DFT results

r2SCAN meta-GGA predicts that Y<sub>3</sub>Mg<sub>3</sub>AgGa<sub>2</sub> (space group P-62m, hexagonal) has an imaginary dielectric function ε<sub>2</sub> (interband only) at 0.5 eV of 55, an imaginary dielectric function ε<sub>2</sub> (interband only) at 0.75 eV of 38, an imaginary dielectric function ε<sub>2</sub> (interband only) at 1 eV of 26, an imaginary dielectric function ε<sub>2</sub> (interband only) at 1.25 eV of 27, an imaginary dielectric function ε<sub>2</sub> (interband only) at 1.5 eV of 27 and an imaginary dielectric function ε<sub>2</sub> (interband only) at 2 eV of 22.

r2SCAN meta-GGA gives Nb2Rh3Pd3 (space group Pmmm) an imaginary dielectric function ε<sub>2</sub> (interband only) at 0.5 eV of 26, an imaginary dielectric function ε<sub>2</sub> (interband only) at 0.75 eV of 30, an imaginary dielectric function ε<sub>2</sub> (interband only) at 1 eV of 39, an imaginary dielectric function ε<sub>2</sub> (interband only) at 1.25 eV of 40, an imaginary dielectric function ε<sub>2</sub> (interband only) at 1.5 eV of 50 and an imaginary dielectric function ε<sub>2</sub> (interband only) at 2 eV of 43.

r2SCAN meta-GGA predicts that NbFe<sub>4</sub>Al<sub>3</sub> (space group P4/mmm, tetragonal) has an imaginary dielectric function ε<sub>2</sub> (interband only) at 0.5 eV of 41, an imaginary dielectric function ε<sub>2</sub> (interband only) at 0.75 eV of 32, an imaginary dielectric function ε<sub>2</sub> (interband only) at 1 eV of 26, an imaginary dielectric function ε<sub>2</sub> (interband only) at 1.25 eV of 20, an imaginary dielectric function ε<sub>2</sub> (interband only) at 1.5 eV of 19 and an imaginary dielectric function ε<sub>2</sub> (interband only) at 2 eV of 19.

r2SCAN meta-GGA predicts that ScMg3In4 (space group I4/mmm) has an imaginary dielectric function ε<sub>2</sub> (interband only) at 0.5 eV of 80, an imaginary dielectric function ε<sub>2</sub> (interband only) at 0.75 eV of 47, an imaginary dielectric function ε<sub>2</sub> (interband only) at 1 eV of 57, an imaginary dielectric function ε<sub>2</sub> (interband only) at 1.25 eV of 42, an imaginary dielectric function ε<sub>2</sub> (interband only) at 1.5 eV of 42 and an imaginary dielectric function ε<sub>2</sub> (interband only) at 2 eV of 31.

r2SCAN meta-GGA predicts that RuAgZn<sub>2</sub> (space group P4/mmm, tetragonal) has an imaginary dielectric function ε<sub>2</sub> (interband only) at 3 eV of 18 and an imaginary dielectric function ε<sub>2</sub> (interband only) at 5 eV of 5.8.

r2SCAN meta-GGA gives Mn<sub>2</sub>RuZnN (space group P4/mmm, tetragonal) an imaginary dielectric function ε<sub>2</sub> (interband only) at 3 eV of 14 and an imaginary dielectric function ε<sub>2</sub> (interband only) at 5 eV of 9.9.

r2SCAN meta-GGA gives MgAg3Al2 (space group P63/mmc) an imaginary dielectric function ε<sub>2</sub> (interband only) at 3 eV of 9.8 and an imaginary dielectric function ε<sub>2</sub> (interband only) at 5 eV of 2.3.

r2SCAN meta-GGA gives CoPd (space group Pmma) an imaginary dielectric function ε<sub>2</sub> (interband only) at 0.5 eV of 45, an imaginary dielectric function ε<sub>2</sub> (interband only) at 0.75 eV of 41, an imaginary dielectric function ε<sub>2</sub> (interband only) at 1 eV of 44, an imaginary dielectric function ε<sub>2</sub> (interband only) at 1.25 eV of 33, an imaginary dielectric function ε<sub>2</sub> (interband only) at 1.5 eV of 28 and an imaginary dielectric function ε<sub>2</sub> (interband only) at 2 eV of 24.

r2SCAN+rVV10 gives SrPdAgSb2 (space group I-4m2) an imaginary dielectric function ε<sub>2</sub> (interband only) at 0.5 eV of 11, an imaginary dielectric function ε<sub>2</sub> (interband only) at 0.75 eV of 13, an imaginary dielectric function ε<sub>2</sub> (interband only) at 1 eV of 13, an imaginary dielectric function ε<sub>2</sub> (interband only) at 1.25 eV of 24, an imaginary dielectric function ε<sub>2</sub> (interband only) at 1.5 eV of 20 and an imaginary dielectric function ε<sub>2</sub> (interband only) at 2 eV of 11.

r2SCAN meta-GGA predicts that YPt<sub>4</sub>Ga<sub>2</sub>Al (space group R-3m, rhombohedral) has an imaginary dielectric function ε<sub>2</sub> (interband only) at 0.5 eV of 36, an imaginary dielectric function ε<sub>2</sub> (interband only) at 0.75 eV of 62, an imaginary dielectric function ε<sub>2</sub> (interband only) at 1 eV of 61, an imaginary dielectric function ε<sub>2</sub> (interband only) at 1.25 eV of 34, an imaginary dielectric function ε<sub>2</sub> (interband only) at 1.5 eV of 25 and an imaginary dielectric function ε<sub>2</sub> (interband only) at 2 eV of 18.

r2SCAN meta-GGA gives Zr<sub>4</sub>IrSi (space group P4/mcc, tetragonal) an imaginary dielectric function ε<sub>2</sub> (interband only) at 0.5 eV of 89, an imaginary dielectric function ε<sub>2</sub> (interband only) at 0.75 eV of 50, an imaginary dielectric function ε<sub>2</sub> (interband only) at 1 eV of 38, an imaginary dielectric function ε<sub>2</sub> (interband only) at 1.25 eV of 38, an imaginary dielectric function ε<sub>2</sub> (interband only) at 1.5 eV of 27 and an imaginary dielectric function ε<sub>2</sub> (interband only) at 2 eV of 20.

r2SCAN meta-GGA gives In<sub>2</sub>Sn<sub>4</sub>Bi (space group Cmmm, orthorhombic) an imaginary dielectric function ε<sub>2</sub> (interband only) at 3 eV of 7.6 and an imaginary dielectric function ε<sub>2</sub> (interband only) at 5 eV of 2.2.

r2SCAN+rVV10 gives SrPtSb<sub>2</sub> (space group Cmcm, orthorhombic) an imaginary dielectric function ε<sub>2</sub> (interband only) at 3 eV of 9.7 and an imaginary dielectric function ε<sub>2</sub> (interband only) at 5 eV of 7.6.

r2SCAN meta-GGA predicts that Ca<sub>3</sub>Pd<sub>8</sub>Ga (space group R3m, rhombohedral) has an imaginary dielectric function ε<sub>2</sub> (interband only) at 0.5 eV of 53, an imaginary dielectric function ε<sub>2</sub> (interband only) at 0.75 eV of 54, an imaginary dielectric function ε<sub>2</sub> (interband only) at 1 eV of 46, an imaginary dielectric function ε<sub>2</sub> (interband only) at 1.25 eV of 38, an imaginary dielectric function ε<sub>2</sub> (interband only) at 1.5 eV of 30 and an imaginary dielectric function ε<sub>2</sub> (interband only) at 2 eV of 17.

r2SCAN meta-GGA gives Ca<sub>2</sub>RuIr<sub>3</sub>Ge<sub>4</sub> (space group P-4m2, tetragonal) an imaginary dielectric function ε<sub>2</sub> (interband only) at 0.5 eV of 52, an imaginary dielectric function ε<sub>2</sub> (interband only) at 0.75 eV of 42, an imaginary dielectric function ε<sub>2</sub> (interband only) at 1 eV of 29, an imaginary dielectric function ε<sub>2</sub> (interband only) at 1.25 eV of 25, an imaginary dielectric function ε<sub>2</sub> (interband only) at 1.5 eV of 23 and an imaginary dielectric function ε<sub>2</sub> (interband only) at 2 eV of 19.

r2SCAN meta-GGA gives γ-SrRh<sub>2</sub>As<sub>2</sub> an imaginary dielectric function ε<sub>2</sub> (interband only) at 0.5 eV of 46, an imaginary dielectric function ε<sub>2</sub> (interband only) at 0.75 eV of 25, an imaginary dielectric function ε<sub>2</sub> (interband only) at 1 eV of 18, an imaginary dielectric function ε<sub>2</sub> (interband only) at 1.25 eV of 13, an imaginary dielectric function ε<sub>2</sub> (interband only) at 1.5 eV of 12 and an imaginary dielectric function ε<sub>2</sub> (interband only) at 2 eV of 12.

r2SCAN meta-GGA gives Hf<sub>4</sub>Ni<sub>2</sub>SbAs (space group Pm, monoclinic) an imaginary dielectric function ε<sub>2</sub> (interband only) at 3 eV of 13 and an imaginary dielectric function ε<sub>2</sub> (interband only) at 5 eV of 12.

r2SCAN meta-GGA gives SrAuZn<sub>2</sub>Al (space group Imm2, orthorhombic) an imaginary dielectric function ε<sub>2</sub> (interband only) at 0.5 eV of 54, an imaginary dielectric function ε<sub>2</sub> (interband only) at 0.75 eV of 23, an imaginary dielectric function ε<sub>2</sub> (interband only) at 1 eV of 22, an imaginary dielectric function ε<sub>2</sub> (interband only) at 1.25 eV of 33, an imaginary dielectric function ε<sub>2</sub> (interband only) at 1.5 eV of 28 and an imaginary dielectric function ε<sub>2</sub> (interband only) at 2 eV of 15.

r2SCAN meta-GGA predicts that YMg<sub>2</sub>Pd (space group Cmcm, orthorhombic) has an imaginary dielectric function ε<sub>2</sub> (interband only) at 3 eV of 4.6 and an imaginary dielectric function ε<sub>2</sub> (interband only) at 5 eV of 5.4.

r2SCAN+rVV10 predicts that TaSb<sub>3</sub>S<sub>8</sub> (space group R-3m, rhombohedral) has an imaginary dielectric function ε<sub>2</sub> (interband only) at 3 eV of 4.4 and an imaginary dielectric function ε<sub>2</sub> (interband only) at 5 eV of 12.

r2SCAN meta-GGA predicts that Pd<sub>3</sub>Bi (space group Pmmn, orthorhombic) has an imaginary dielectric function ε<sub>2</sub> (interband only) at 3 eV of 13 and an imaginary dielectric function ε<sub>2</sub> (interband only) at 5 eV of 6.5.

r2SCAN meta-GGA gives Rh6Ga2B (space group Fm-3m) an imaginary dielectric function ε<sub>2</sub> (interband only) at 0.5 eV of 68, an imaginary dielectric function ε<sub>2</sub> (interband only) at 0.75 eV of 51, an imaginary dielectric function ε<sub>2</sub> (interband only) at 1 eV of 41, an imaginary dielectric function ε<sub>2</sub> (interband only) at 1.25 eV of 27, an imaginary dielectric function ε<sub>2</sub> (interband only) at 1.5 eV of 27 and an imaginary dielectric function ε<sub>2</sub> (interband only) at 2 eV of 36.

r2SCAN meta-GGA predicts that HfCr<sub>4</sub>Al (space group F-43m, cubic) has an imaginary dielectric function ε<sub>2</sub> (interband only) at 3 eV of 17 and an imaginary dielectric function ε<sub>2</sub> (interband only) at 5 eV of 10.

r2SCAN meta-GGA predicts that ScTiSnC (space group P63mc) has an imaginary dielectric function ε<sub>2</sub> (interband only) at 3 eV of 12 and an imaginary dielectric function ε<sub>2</sub> (interband only) at 5 eV of 9.1.

r2SCAN meta-GGA predicts that Ca<sub>5</sub>Ag<sub>5</sub>Zn<sub>2</sub> (space group C2/m, monoclinic) has an imaginary dielectric function ε<sub>2</sub> (interband only) at 3 eV of 3.3 and an imaginary dielectric function ε<sub>2</sub> (interband only) at 5 eV of 3.1.

r2SCAN meta-GGA predicts that YAu<sub>2</sub>In<sub>3</sub> (space group Pmc2<sub>1</sub>, orthorhombic) has an imaginary dielectric function ε<sub>2</sub> (interband only) at 3 eV of 13 and an imaginary dielectric function ε<sub>2</sub> (interband only) at 5 eV of 4.1.

r2SCAN meta-GGA gives La<sub>2</sub>Rh<sub>5</sub>Zn<sub>2</sub>Bi (space group P4/mbm, tetragonal) an imaginary dielectric function ε<sub>2</sub> (interband only) at 0.5 eV of 50, an imaginary dielectric function ε<sub>2</sub> (interband only) at 0.75 eV of 26, an imaginary dielectric function ε<sub>2</sub> (interband only) at 1 eV of 27, an imaginary dielectric function ε<sub>2</sub> (interband only) at 1.25 eV of 25, an imaginary dielectric function ε<sub>2</sub> (interband only) at 1.5 eV of 20 and an imaginary dielectric function ε<sub>2</sub> (interband only) at 2 eV of 21.

r2SCAN meta-GGA gives Ta3NbFe2 (space group P4/mmm) an imaginary dielectric function ε<sub>2</sub> (interband only) at 0.5 eV of 90, an imaginary dielectric function ε<sub>2</sub> (interband only) at 0.75 eV of 67, an imaginary dielectric function ε<sub>2</sub> (interband only) at 1 eV of 61, an imaginary dielectric function ε<sub>2</sub> (interband only) at 1.25 eV of 43, an imaginary dielectric function ε<sub>2</sub> (interband only) at 1.5 eV of 33 and an imaginary dielectric function ε<sub>2</sub> (interband only) at 2 eV of 21.

r2SCAN meta-GGA predicts that SrIn (space group I4/mmm, tetragonal) has an imaginary dielectric function ε<sub>2</sub> (interband only) at 0.5 eV of 21, an imaginary dielectric function ε<sub>2</sub> (interband only) at 0.75 eV of 31, an imaginary dielectric function ε<sub>2</sub> (interband only) at 1 eV of 33, an imaginary dielectric function ε<sub>2</sub> (interband only) at 1.25 eV of 41, an imaginary dielectric function ε<sub>2</sub> (interband only) at 1.5 eV of 22 and an imaginary dielectric function ε<sub>2</sub> (interband only) at 2 eV of 16.

r2SCAN meta-GGA gives Mg5Rh2Ag (space group Pbam) an imaginary dielectric function ε<sub>2</sub> (interband only) at 0.5 eV of 106, an imaginary dielectric function ε<sub>2</sub> (interband only) at 0.75 eV of 44, an imaginary dielectric function ε<sub>2</sub> (interband only) at 1 eV of 25, an imaginary dielectric function ε<sub>2</sub> (interband only) at 1.25 eV of 15, an imaginary dielectric function ε<sub>2</sub> (interband only) at 1.5 eV of 11 and an imaginary dielectric function ε<sub>2</sub> (interband only) at 2 eV of 13.

r2SCAN meta-GGA gives CeCoGa (space group C2/m, monoclinic) an imaginary dielectric function ε<sub>2</sub> (interband only) at 3 eV of 17 and an imaginary dielectric function ε<sub>2</sub> (interband only) at 5 eV of 9.8.

r2SCAN meta-GGA gives ZrNbTc<sub>2</sub> (space group P4/mmm, tetragonal) an imaginary dielectric function ε<sub>2</sub> (interband only) at 3 eV of 31 and an imaginary dielectric function ε<sub>2</sub> (interband only) at 5 eV of 17.